DFT results

The neutral Va(Ga) defect (site 4 of 4) in Ga2AlN3 in #6 (48-atom supercell, referenced to the pure elements) was studied in HSE06 hybrid DFT, where its defect formation energy equals 7.82 eV. A neutral Mg-on-Ba antisite in Ba2Mg3Al in R-3m (24-atom cell, from the pure elements) was studied in AM05 (remark: doubtful: it includes the strain energy of another functional's geometry), where its defect formation energy equals 1.02 eV. Within vdW-DF, a neutral Ta vacancy in HfZrTa2Te8 in P-3m1 (36-atom cell, from the pure elements) (remark: doubtful: it includes the strain energy of another functional's geometry) is found to have a defect formation energy of 1.16 eV. Within DFT (PBEsol), a neutral Cu interstitial in CdHgZnS3 in P3m1 (24-atom cell, from the pure elements) is found to have a defect formation energy of 1.47 eV. Within DFT (PBEsol), the neutral Rh(Hf) defect in HfRhGe in #157 (27-atom supercell, referenced to the pure elements) is found to have a defect formation energy of 1.39 eV. The neutral Va(Au) defect (site 2 of 7) in PdAu14In in #38 (32-atom supercell, referenced to the pure elements) was studied in MACE-MPA-0 (machine-learned potential), where its defect formation energy equals 0.52 eV. A neutral Se interstitial in Mg2Cd4S3Se3 in P3m1 (36-atom cell, from the pure elements) was studied in DFT (PBEsol), where its defect formation energy equals 1.48 eV. Within BEEF-vdW, the neutral Va(Mg) defect in Mg2NiO3 in #164 (54-atom supercell, referenced to the pure elements) is found to have a defect formation energy of 5.45 eV.